Compound; Case; Method; Remark; Y 3d5/2 relative binding energy (substrate line set to zero) [eV]
bixbyite-phase Y2O3 (111) surface after fluorination (3.1 × 10¹⁴ bridging F atoms/cm²); "surface Y atom (bonded to 4 O and 2 F, and to Cl of the adsorbate; 0.9 Å below the adsorbate-free surface's top heavy atom) beside reacted SiMe3Cl (split into C3H9Si (on O) and Cl (on Y)), adsorbate coverage of 0.52 per nm²"; HSE06 ΔSCF on r2SCAN+rVV10 geometries; "its lab check passed, but had no case like this; other products may be lower; less sure for a transition metal in a compound"; 0.73